DFT (r2SCAN) gives CdMg$_{2}$O$_{5}$Zn$_{2}$ (Imm2, #44) a Cd–neighbour distance averaged over the 4 closest atoms of 2.196 Å.